Simulation summary

TbIrSi3 (terbium iridium silicide) (space group I4mm, tetragonal), Ga-on-Si substitution (5-fold site), 1 of 15 replaced by DFT-PBEsol → a 4.152 Å, c-axis length 9.793 Å, average distance from the dopant site to its 5 nearest neighbors 2.563 Å, ΔV_atom/V_atom 0.645 %